DFT results

When NaLiSiF6 (P312, trigonal) is calculated with r2SCAN, the energy spacing of the two uppermost valence bands is 0.00 eV. We ran r2SCAN on KY(CN2)2 (Pbcn, orthorhombic) and found that its energy spacing of the two uppermost valence bands is 0.00 eV.